DFT results

Task: estimate the DFT (r2SCAN) result for the (101) surface of Sr5Mg4Zn (P4/mmm) (11.9 Å film).
Answer: WF 2.9 eV

Task: estimate the r2SCANh result for Cd3Zn3Te2S2Se2 (Cm).
Answer: calculated bandgap energy 1.3 eV

Q: What does r2SCAN+rVV10 give for an isolated sheet of FePd2O6 (#162) (1 ML)?
A: The calculated bandgap energy is 0.0 eV.

Q: What does PET-OMat-S (machine-learned potential) give for substitutional In on the Zn site (next to 9 Ni and 3 Zn) in Ni3Zn4 (#176) (site fraction 1/16)?
A: The ΔE_sub is 0.4 eV.

Q: What does DFT (r2SCAN) give for B1 cerium nitride(110) surface (thickness t = 8.8 Å)?
A: The surface energy is 1.8 J/m2.

Task: estimate the SCAN+rVV10 result for BeCdSe2(010) surface (#26) (thickness t = 7.0 Å).
Answer: calculated bandgap energy 2.3 eV

Task: estimate the DFT (PBEsol) result for a neutral Te vacancy in CuTe2Se2 (P-1) (30-atom cell).
Answer: mean outward displacement of first-shell atoms from the defect site 0.114 angstrom and maximum host-atom displacement 1.232 angstrom

Task: estimate the PET-OMAD-S (machine-learned potential) result for a neutral Sc vacancy in MgSc2Br6 (C2/m) (27-atom cell, from the pure elements) (remark: doubtful: it includes the strain energy of another functional's geometry).
Answer: E_form 0.6 eV

Task: estimate the r2SCAN+D3(BJ) result for the neutral Zn vacancy in CdZn3Sn2O8 (#166) (28 atoms/cell).
Answer: total spin magnetic moment of the cell 2 μB and maximum atom-resolved spin moment 0.205 μB

Task: estimate the hybrid DFT (HSE06) result for YPd3Au4(100) surface (#139) (thickness t = 4.1 Å) (remark: doubtful: it includes the strain energy of another functional's geometry).
Answer: surface energy 1.2 J/m2

Task: estimate the DFT (PBEsol) result for Co2NiIr2Al5 (#8).
Answer: magnetic moment 0.1 μB per atom

Task: estimate the HISS result for perovskite rubidium copper trifluoride(100) surface (#140) (thickness t = 8.8 Å).
Answer: WF 6.5 eV

Q: What does HSEsol give for Y4TaN5(110) surface (#79) (thickness t = 5.3 Å) (remark: doubtful: it includes the strain energy of another functional's geometry)?
A: The surface energy is 2.0 J/m2.

Q: What does LAK give for neutral Ru on the Mg site in MgVRuCo (#216) (32 atoms/cell) (remark: doubtful)?
A: The density of states within about 0.4 eV of the Fermi energy is 0.403 states/eV per atom, the spin polarisation of the electronic states near the Fermi level is 40.13 %, the total spin magnetic moment of the cell is 5.828 μB and the maximum atom-resolved spin moment is 1.534 μB.

Q: What does DFT (r2SCAN) give for a neutral native Ge interstitial in GeSi3C3Sn (#156) (48-atom cell, μ_i = μ_i(pure element)) (remark: doubtful: the cells may differ in a second way, such as a distortion that only some of them made, so their differences needn't come from the stated change)?
A: The E_form is 1.6 eV.

Q: What does r2SCAN+rVV10 give for BaCaPb(100) surface (#129) (thickness t = 10.5 Å)?
A: The ionization energy is 2.7 eV.

Q: What does DFT (r2SCAN) give for Ag8As (#139)?
A: The density of states within about 0.4 eV of the Fermi energy is 0.282 states/eV per atom.

Task: estimate the MVS result for the (110) surface of MgScZr2 (P4mm) (4.5 Å film).
Answer: WF 3.6 eV

Task: estimate the DFT-LDA result for ordered Sn0.25Si0.25Ge0.5(010) surface (#44) (13.6 Å slab, dangling bonds saturated with H) (remark: doubtful: it includes the strain energy of another functional's geometry).
Answer: surface energy referenced to the bulk and molecular H2 0.336 J/m2

Task: estimate the SevenNet-0 (machine-learned potential) result for Cu4MnHgGe2Te8 (Amm2).
Answer: transverse wave speed c_T in a polycrystalline solid 1.375 km s⁻¹ and θ_D^el 150.9 K

Q: What does hybrid DFT (HSE06) give for the neutral P vacancy (site 7 of 7) in In3GaAl3P7 (#8) (42 atoms/cell) (remark: doubtful)?
A: The total spin magnetic moment of the cell is 0.500 μB and the maximum atom-resolved spin moment is 0.038 μB.

Task: estimate the DFT (PBEsol) result for substitutional Sn on the Al site (site 2 of 2) in InAlO3 (#146) (site fraction 1/8).
Answer: ΔE_sub 4.8 eV

Task: estimate the DFT-LDA result for W2Co3Cu2Ni (#5).
Answer: density of states within about 0.4 eV of the Fermi energy 0.618 states/eV per atom

Q: What does hybrid DFT (HSE06) give for ordered GaP0.75As0.25 (#121)?
A: The calculated largest eigenvalue gap in the neighborhood of the Fermi level is 2.093 eV and the calculated energy gap between occupied and unoccupied states is 2.093 eV.
In the lab, GaP0.75As0.25 (alloy, F-43m) shows a band gap of 2.12 eV (300 K, indirect, single-crystal epitaxial film, optical measurement).

Task: estimate the rVV10 result for L10 NbIr(101) surface (thickness t = 4.6 Å).
Answer: calculated bandgap energy 0.0 eV
As measured, bulk NbIr (phase not stated) has a band gap of 0 eV (a metal, no gap).

Q: What does DFT (r2SCAN) give for Sr2CaP4 (Fdd2)?
A: The calculated bandgap energy is 1.1 eV.

Task: estimate the MACE-MPA-0 (machine-learned potential) result for CoPt2Ni9 (#164).
Answer: average volume per atom 12 Å³/atom

Task: estimate the optB88-vdW result for TiTaSi (I4/mmm).
Answer: density of states within about 0.4 eV of the Fermi energy 0.619 states/eV per atom

Q: What does DFT (PBEsol) give for Fe2Al(001) surface (#141) (thickness t = 11.2 Å)?
A: The surface energy is 1.9 J/m2.

Q: What does DFT-LDA give for substitutional Cd on the Al site (next to 1 Al) in Ca5Al4 (#12) (site fraction 1/16)?
A: The density of states within about 0.4 eV of the Fermi energy is 0.766 states/eV per atom.

Task: estimate the DFT (PBEsol) result for GaAlPSb (#10).
Answer: calculated bandgap energy 0.0 eV

Task: estimate the DFT (PBEsol) result for Na3Li3ZnNi2O6 (#157).
Answer: calculated bandgap energy 0.0 eV